Computed values

MgCdTe2 (P-4m2); DFT (PBEsol); static dielectric constant: 9.6